First-principles data

We ran r²SCAN+rVV10 with HSE06 band edges on the 2D heterostructure MoTeSe/Mo₀.₂₅W₀.₇₅Te₂ (remark: this method failed a lab check: barrier for holes) and found that its hole barrier from the lower sheet into the upper is 0.859 eV. We ran r²SCAN+rVV10 with HSE06 band edges on the 2D heterostructure BiOCl/BiITe (remark: this method failed a lab check: barrier for holes) and found that its hole barrier from the lower sheet into the upper is 2.39 eV. We ran r²SCAN+rVV10 with HSE06 band edges on the 2D heterostructure PtS₂/PtTe₂ (remark: this method failed a lab check: barrier for holes) and found that its hole barrier from the lower sheet into the upper is 2.16 eV. We ran r²SCAN+rVV10 with HSE06 band edges on Mo0.25W0.75S2 on WTeS (remark: this method failed a lab check: barrier for holes) and found that its hole barrier from the lower sheet into the upper is -0.0488 eV. When the 2D heterostructure PtTeS/BiClTe is calculated with r²SCAN+rVV10 with HSE06 band edges (remark: this method failed a lab check: barrier for holes), the hole barrier from the lower sheet into the upper is 0.357 eV. We ran r²SCAN+rVV10 with HSE06 band edges on the 2D heterostructure Mg(OH)₂/Bi₂Se₃ (remark: unreliable, as it has next to no gap; this method failed a lab check: barrier for holes) and found that its hole barrier from the lower sheet into the upper is -0.473 eV. We ran r²SCAN+rVV10 with HSE06 band edges on the 2D heterostructure GaSe/WTeS (remark: this method failed a lab check: barrier for holes) and found that its hole barrier from the lower sheet into the upper is 0.312 eV. We ran r²SCAN+rVV10 with HSE06 band edges on the 2D heterostructure BiI₃/HfNBr (remark: this method failed a lab check: barrier for holes) and found that its hole barrier from the lower sheet into the upper is -0.187 eV.